Computed values

[harmonic transition-state theory on RPBE//rev-vdW-DF2] N2_ads → 2 N_ads on Ru(0001) (NH precoverage = 5.9 nm⁻²), surface cell area 1.02 nm² (remark: the barrier may be too high, as the path starts above the reactants' lowest state): log10(k1/s⁻¹), forward step, T = 200 °C = -11.1, log10(k1/s⁻¹), forward step, T = 300 °C = -7.1, log10(k1/s⁻¹), forward step, T = 400 °C = -4.2, log10(k_rev/s⁻¹) at 300 °C, per site at unit coverages = -9.6, common logarithm of the reaction probability per surface collision from the gas phase at 300 °C, layer blocking not included = -20.7
[harmonic transition-state theory on RPBE//rev-vdW-DF2] reaction MoH2Cp2* + O* → MoH2(cyclo[CCHCHCHCH])(Cp)* + OH* on Mo(111): log₁₀(k1/s⁻¹), forward step, per site with θ = 1 for each adsorbed reactant, T = 200 °C = 7.6, log₁₀(k1/s⁻¹), forward step, per site with θ = 1 for each adsorbed reactant, T = 300 °C = 8.5, log₁₀(k1/s⁻¹), forward step, per site with θ = 1 for each adsorbed reactant, T = 400 °C = 9.2, log10(k_rev/s⁻¹) at 300 °C, per site at unit coverages = -4.4
[harmonic transition-state theory on RPBE//rev-vdW-DF2] c-[CH(O)CHCH2CH2CHCH]* + O* → c-[CH(O)CHCH2CHCHCH]* + OH* on Ir(211): log₁₀(k1/s⁻¹), forward step, per site with θ = 1 for each adsorbed reactant, T = 200 °C = -3.9, log₁₀(k1/s⁻¹), forward step, per site with θ = 1 for each adsorbed reactant, T = 300 °C = -1.0, log₁₀(k1/s⁻¹), forward step, per site with θ = 1 for each adsorbed reactant, T = 400 °C = 1.1, log10(k_rev/s⁻¹) at 300 °C, per site at unit coverages = -2.4
[harmonic transition-state theory on rev-vdW-DF2] the reaction Zn(C2H5)* + RhF6* → Zn(C2H5)F* + RhF5* on Rh(111) (remark: this method missed its lab check on barriers; the saddle is only one stage's, and another may be higher; DFT didn't follow the whole path): log₁₀(k1/s⁻¹), forward step, per site with θ = 1 for each adsorbed reactant, T = 200 °C = 13.0, log₁₀(k1/s⁻¹), forward step, per site with θ = 1 for each adsorbed reactant, T = 300 °C = 13.1, log₁₀(k1/s⁻¹), forward step, per site with θ = 1 for each adsorbed reactant, T = 400 °C = 13.1
[harmonic transition-state theory on RPBE//rev-vdW-DF2] reaction Ni(tmeda)Cl2* → Ni(CH3N(CH3)CH2CHN(CH3)CH3)Cl2* + H* on Si-terminated NiSi2(111), tmeda: tetramethylethylenediamine (remark: may be bound too weakly, as this method favours another spin; a much lower path may exist; it probably has a faster way to split): log10(k1/s⁻¹), forward step, T = 200 °C = -8.5, log10(k1/s⁻¹), forward step, T = 300 °C = -4.6, log10(k1/s⁻¹), forward step, T = 400 °C = -1.8, log10(k_rev/s⁻¹) at 300 °C, per site at unit coverages = 5.2, log10 of the reactive sticking coefficient at 300 °C = -20.0
[harmonic transition-state theory on r2SCAN+rVV10//rev-vdW-DF2] reaction AlCpCl2* → AlCl2* + (Cp)* on Al/Ni-terminated NiAl(110) (remark: the same calculation in rev-vdW-DF2 missed its lab check on barriers): log10(k1/s⁻¹), forward step, T = 200 °C = 12.2, log10(k1/s⁻¹), forward step, T = 300 °C = 12.1, log10(k1/s⁻¹), forward step, T = 400 °C = 12.0, log10(k_rev/s⁻¹) at 300 °C, per site at unit coverages = 10.1, log10 of the reactive sticking coefficient at 300 °C = 0.0
[harmonic transition-state theory on r2SCAN+rVV10//rev-vdW-DF2] the reaction Al(N(CH3)2)Cl2* → Al(N(CH3)2)Cl* + Cl* on Al/Sc-terminated Al3Sc(111) (remark: the same calculation in rev-vdW-DF2 missed its lab check on barriers): log10(k1/s⁻¹), forward step, T = 200 °C = 9.6, log10(k1/s⁻¹), forward step, T = 300 °C = 10.3, log10(k1/s⁻¹), forward step, T = 400 °C = 10.7, log10(k_rev/s⁻¹) at 300 °C, per site at unit coverages = 8.9, log10 of the reactive sticking coefficient at 300 °C = 0.0
[harmonic transition-state theory on rev-vdW-DF2] the reaction Al(C2H5)(Cp)* → Al(Cp)* + C2H5* on Al/Rh-terminated RhAl(110) (remark: this method missed its lab check on barriers): log10(k1/s⁻¹), forward step, T = 200 °C = 1.9, log10(k1/s⁻¹), forward step, T = 300 °C = 4.0, log10(k1/s⁻¹), forward step, T = 400 °C = 5.5, log10(k_rev/s⁻¹) at 300 °C, per site at unit coverages = 4.9
[harmonic transition-state theory on r2SCAN+rVV10//rev-vdW-DF2] splitting of adsorbed MoOCl into adsorbed MoCl and one oxygen adatom on the silicon-terminated (10-11) plane of hexagonal MoSi2 (remark: the same calculation in rev-vdW-DF2 missed its lab check on barriers): log10(k1/s⁻¹), forward step, T = 200 °C = 10.6, log10(k1/s⁻¹), forward step, T = 300 °C = 11.0, log10(k1/s⁻¹), forward step, T = 400 °C = 11.4, log10(k_rev/s⁻¹) at 300 °C, per site at unit coverages = 8.5
[harmonic transition-state theory on optB88-vdW//rev-vdW-DF2] step in which adsorbed Ti(CH3)(NH)Cl3 and adsorbed H react to give adsorbed Ti(NH)Cl3 and adsorbed CH4 on N/Ti-terminated TiN(100) (remark: the same calculation in rev-vdW-DF2 missed its lab check on barriers): log₁₀(k1/s⁻¹), forward step, per site with θ = 1 for each adsorbed reactant, T = 200 °C = -0.1, log₁₀(k1/s⁻¹), forward step, per site with θ = 1 for each adsorbed reactant, T = 300 °C = 2.0, log₁₀(k1/s⁻¹), forward step, per site with θ = 1 for each adsorbed reactant, T = 400 °C = 3.5, log10(k_rev/s⁻¹) at 300 °C, per site at unit coverages = -10.7
[harmonic transition-state theory on RPBE//rev-vdW-DF2] the reaction cyclo[CH2CH2CH2CH2CH]* → cyclo[CH2CH2CH2CHCH]* + H* on Al-terminated Al3Ti(110): log10(k1/s⁻¹), forward step, T = 200 °C = 1.3, log10(k1/s⁻¹), forward step, T = 300 °C = 3.3, log10(k1/s⁻¹), forward step, T = 400 °C = 4.8, log10(k_rev/s⁻¹) at 300 °C, per site at unit coverages = 5.0
[harmonic transition-state theory on optB88-vdW//rev-vdW-DF2] reaction Ru(cyclo[CCHCHCHCHCH])(chd)* → Ru(chd)* + cyclo[CCHCHCHCHCH]* on Ru/Si-terminated CsCl-type RuSi(110), chd: 1,3-cyclohexadiene (remark: the same calculation in rev-vdW-DF2 missed its lab check on barriers): log10(k1/s⁻¹), forward step, T = 200 °C = 5.1, log10(k1/s⁻¹), forward step, T = 300 °C = 6.5, log10(k1/s⁻¹), forward step, T = 400 °C = 7.5, log10(k_rev/s⁻¹) at 300 °C, per site at unit coverages = 7.6
[harmonic transition-state theory on rev-vdW-DF2] the reaction AlH(N(CH3)2)2* → AlH(N(CH3)2)* + N(CH3)2* on Al-terminated RuAl(100) (remark: this method missed its lab check on barriers): log10(k1/s⁻¹), forward step, T = 200 °C = 0.0, log10(k1/s⁻¹), forward step, T = 300 °C = 2.3, log10(k1/s⁻¹), forward step, T = 400 °C = 4.0, log10(k_rev/s⁻¹) at 300 °C, per site at unit coverages = 9.3, log10 of the reactive sticking coefficient at 300 °C = 0.0
[harmonic transition-state theory on optB88-vdW//rev-vdW-DF2] reaction AlH(iPr-amd)* → Al(iPr-amd)* + H* on Cu(111), iPr-amd: N,N'-diisopropylacetamidinate (remark: the same calculation in rev-vdW-DF2 missed its lab check on barriers): log10(k1/s⁻¹), forward step, T = 200 °C = 12.4, log10(k1/s⁻¹), forward step, T = 300 °C = 12.6, log10(k1/s⁻¹), forward step, T = 400 °C = 12.8, log10(k_rev/s⁻¹) at 300 °C, per site at unit coverages = 11.8
[harmonic transition-state theory on r2SCAN+rVV10//rev-vdW-DF2] elementary step CH3CCH* + O* → CH2CCH* + OH* on W(110) (remark: the same calculation in rev-vdW-DF2 missed its lab check on barriers): log₁₀(k1/s⁻¹), forward step, per site with θ = 1 for each adsorbed reactant, T = 200 °C = -5.7, log₁₀(k1/s⁻¹), forward step, per site with θ = 1 for each adsorbed reactant, T = 300 °C = -2.5, log₁₀(k1/s⁻¹), forward step, per site with θ = 1 for each adsorbed reactant, T = 400 °C = -0.2, log10(k_rev/s⁻¹) at 300 °C, per site at unit coverages = 10.0
[harmonic transition-state theory on RPBE//rev-vdW-DF2] SiCl3CH3(ads) → SiCl2CH3(ads) + Cl(ads) on CoSi(100) with mixed Co/Si termination (remark: an adsorbed state has a lower form, perhaps behind a barrier; DFT didn't follow the whole path; the reactant is unbound in this method, so this means little): log10(k1/s⁻¹), forward step, T = 200 °C = 6.3, log10(k1/s⁻¹), forward step, T = 300 °C = 7.4, log10(k1/s⁻¹), forward step, T = 400 °C = 8.1
[harmonic transition-state theory on RPBE//rev-vdW-DF2] the reaction H2* → 2 H* on Si-terminated C54-TiSi2(111) precovered with 8.8 Si per nm², 1.36 nm² cell (remark: DFT didn't follow the whole path): log10(k1/s⁻¹), forward step, T = 200 °C = -0.6, log10(k1/s⁻¹), forward step, T = 300 °C = 1.2, log10(k1/s⁻¹), forward step, T = 400 °C = 2.5, log10(k_rev/s⁻¹) at 300 °C, per site at unit coverages = 2.3, log10 of the reactive sticking coefficient at 300 °C = -10.8
[harmonic transition-state theory on RPBE//rev-vdW-DF2] the reaction H2O* + I* → HI* + OH* on Si-terminated tetragonal WSi2(112) (remark: a lower minimum lies just before the saddle): log₁₀(k1/s⁻¹), forward step, per site with θ = 1 for each adsorbed reactant, T = 200 °C = 9.7, log₁₀(k1/s⁻¹), forward step, per site with θ = 1 for each adsorbed reactant, T = 300 °C = 10.1, log₁₀(k1/s⁻¹), forward step, per site with θ = 1 for each adsorbed reactant, T = 400 °C = 10.4
[harmonic transition-state theory on optB88-vdW//rev-vdW-DF2] CH2NC_ad → CHNC_ad + H_ad on δ-Ni2Si (100) (Ni-terminated, axes b < a < c) (remark: the same calculation in rev-vdW-DF2 missed its lab check on barriers): log10(k1/s⁻¹), forward step, T = 200 °C = 4.7, log10(k1/s⁻¹), forward step, T = 300 °C = 6.0, log10(k1/s⁻¹), forward step, T = 400 °C = 7.0, log10(k_rev/s⁻¹) at 300 °C, per site at unit coverages = 10.5
[harmonic transition-state theory on optB88-vdW//rev-vdW-DF2] decomposition of adsorbed Co(CH2CHCH2)(CO)2 to adsorbed Co(CH2CHCH2)(CO) and adsorbed CO on the Co(0001) surface (remark: the same calculation in rev-vdW-DF2 missed its lab check on barriers; the saddle has no imaginary mode on a rigid slab): log10(k1/s⁻¹), forward step, T = 200 °C = 10.7, log10(k1/s⁻¹), forward step, T = 300 °C = 11.2, log10(k1/s⁻¹), forward step, T = 400 °C = 11.5, log10(k_rev/s⁻¹) at 300 °C, per site at unit coverages = 10.1
[harmonic transition-state theory on rev-vdW-DF2] reaction Ti(N(CH3)2)* → Ti* + N(CH3)2* on Al-terminated γ-TiAl(110) (remark: this method missed its lab check on barriers): log10(k1/s⁻¹), forward step, T = 200 °C = 2.0, log10(k1/s⁻¹), forward step, T = 300 °C = 3.8, log10(k1/s⁻¹), forward step, T = 400 °C = 5.1, log10(k_rev/s⁻¹) at 300 °C, per site at unit coverages = 9.4
[harmonic transition-state theory on RPBE//rev-vdW-DF2] loss of one I atom from adsorbed AlCl2I to the surface, forming AlCl2* and I*, on Al-terminated CuAl2(001) (θ phase): log10(k1/s⁻¹), forward step, T = 200 °C = 9.2, log10(k1/s⁻¹), forward step, T = 300 °C = 9.8, log10(k1/s⁻¹), forward step, T = 400 °C = 10.2, log10(k_rev/s⁻¹) at 300 °C, per site at unit coverages = 10.1, log10 of the reactive sticking coefficient at 300 °C = 0.0
[harmonic transition-state theory on rev-vdW-DF2] HCHO(ads) → HCO(ads) + H(ads) on Si-terminated NbSi2(10-12) (remark: this method missed its lab check on barriers; the surface itself rearranges): log10(k1/s⁻¹), forward step, T = 200 °C = 2.9, log10(k1/s⁻¹), forward step, T = 300 °C = 4.7, log10(k1/s⁻¹), forward step, T = 400 °C = 6.0, log10(k_rev/s⁻¹) at 300 °C, per site at unit coverages = 5.8, log10 of the reactive sticking coefficient at 300 °C = 0.0